First-principles data

the aqueous cleavage of the Ge-Ge bond of GeH(GeH3)2-GeH3 (a cluster model of germanium) by acid hydrolysis with H3O⁺, 3 further explicit waters, etchant at 1 mol/L, dissociative path
functional: ωB97M-V/SMD//B3LYP-D4
remark: this method missed its lab check; no saddle was found, so a constrained structure stands in for it
Gibbs free energy of TS2 (Ge–O bond formation) relative to the separated reactants at 25 °C: 138.7 kJ mol⁻¹